* As_Ni defect 0.1 Å beneath the Ni/Si-terminated (010) surface of NiSi, As relaxes to an off-site position, axes chosen so that b < a < c: BEEF-vdW on rescaled rev-vdW-DF2 geometries (remark: the same calculation in rev-vdW-DF2 missed its lab check on pure metals) substitutional formation energy E_f (μ_As from gaseous AsH3 minus 3/2 H2, μ_Ni from ferromagnetic solid Ni) -0.45 eV, E_seg (vs. equivalent site 5.0 Å deep, negative when this site is preferred) -3.20 eV
* silver incorporated at one Si lattice site 0.5 Å beneath the Si-terminated (112) surface of MoSi2 (tetragonal): r2SCAN+rVV10 on rescaled rev-vdW-DF2 geometries (remark: the same calculation in rev-vdW-DF2 missed its lab check on pure metals) substitution energy of Ag for Si relative to bulk Ag and bulk Si 0.66 eV, E_seg (vs. equivalent site 4.4 Å deep, negative when this site is preferred) -2.55 eV